* (11-20)-oriented rhombohedral FePtO2 surface in #166, film 8.3 angstroms in thickness: TM net magnetization 0.93 μ_B/atom
* (110)-oriented cubic OsCs2Cl6 surface in #225, film 10.8 angstroms in thickness: PBEsol net magnetization 0.22 μ_B/atom
* Ca2RuCuO6 in R3: PBEsol+SOC net magnetization 0.10 μ_B/atom
* rhombohedral TlNdS2 in #166: TM net magnetization 0.75 μ_B/atom
* tetragonal VO2 in #141: AM05 net magnetization 0.33 μ_B/atom
* (11-20)-oriented rhombohedral Al5Ag2Ni surface in #160, film 4.3 angstroms in thickness: HSE06 net magnetization 0.07 μ_B/atom
* Cr2As in P4/nmm, (100) surface, 8.7 Å film: LDA (remark: doubtful) net magnetization 0.83 μ_B/atom
* (110)-oriented tetragonal Al3Fe4Ta surface in #123, film 8.3 angstroms in thickness: HSE06 net magnetization 1.12 μ_B/atom
* monoclinic Ni6Fe5Mn in #12: GAM net magnetization 1.77 μ_B/atom
* B1 TmSb: PBEsol+U+SOC net magnetization 0.85 μ_B/atom
* monoclinic NiCo5B2 in #5: r2SCAN net magnetization 0.98 μ_B/atom
* rhombohedral CrAgTe2 in #166: r2SCAN+rVV10 net magnetization 0.75 μ_B/atom
* monoclinic Al7Co5Pt2 in #10: BEEF-vdW net magnetization 0.19 μ_B/atom
* (100)-oriented tetragonal Ga3VTi4 surface in #140, film 10.0 angstroms in thickness: r2SCAN (remark: doubtful) net magnetization 0.35 μ_B/atom
* (001)-oriented monoclinic VCsSe2 surface in #15, film 5.3 angstroms in thickness: LDA net magnetization 0.50 μ_B/atom
* Tl4Cr2F2I5Cl in C2/m: r2SCAN net magnetization 0.57 μ_B/atom
* (100)-oriented tetragonal Pd2CoFe surface in #139, film 7.5 angstroms in thickness: PBEsol net magnetization 1.42 μ_B/atom
* (10-10)-oriented rhombohedral GdBaO3 surface in #167, film 5.3 angstroms in thickness: HSE12s net magnetization 1.20 μ_B/atom
* TaCoAl2 in P4/mmm, (110) surface, 8.0 Å film: HSE06 net magnetization 0.28 μ_B/atom
* monoclinic RhIrCa2O6 in #12: r2SCAN (remark: doubtful) net magnetization 0.00 μ_B/atom
* monoclinic Ni5PtPdCo2 in #8: rMS-RPBEl net magnetization 0.90 μ_B/atom
* orthorhombic MnTlCl3 in #62: PBEsol+SOC net magnetization 1.00 μ_B/atom
* (100)-oriented tetragonal UPS surface in #129, film 7.4 angstroms in thickness: PBEsol net magnetization 0.61 μ_B/atom
* YMnSiN, (100) film, about 7 Å thick (on the ordered crystal's own axes), with Fe for the outermost Mn: HSE06 net magnetization 0.50 μ_B/atom